First-principles data

CaHI, two-dimensional (2D) nanosheet, with the lattice vectors of CaHBr / PBE+SOC / conduction-band effective mass 0.43 m₀
LiMg7 in P-6m2 / r²SCAN (remark: without LO-TO splitting) / highest-frequency Γ mode without LO–TO splitting 301 cm^-1
Ru2Si5 in P4/mmm / PBE / near-Fermi-level density of states (DOS, window half-width ≈ 0.4 eV) 0.289 states/eV per atom
PbSi₅C₆ in #157 / PET-OMat-S (machine-learned potential) (remark: without LO-TO splitting) / highest-frequency Γ mode without LO–TO splitting 865 cm^-1
SnTiS₄ in #164, with the lattice vectors of HfSnS₄ / LDA / conduction-band effective mass 0.75 m₀
In₄Te₂SeS in #156, -1.5% isotropic strain within the (0001) plane / PBE+D3(BJ) / out-of-plane strain normal to (0001) 1.231 %
Ba3ZrTi2O9 in Pmm2, at 16 GPa / r²SCAN / V/N 13 A^3/atom
Cu₇Ni in #225, +1% isotropic strain within the (001) plane / PBEsol / density ρ 9.287 g/cc / mean nearest-neighbour distance 2.506 Å / shortest bond length from Cu to its first coordination sphere 2.506 Å / maximum distance from Cu to its first-shell neighbors 2.536 Å / out-of-plane strain normal to (001) -1.438 %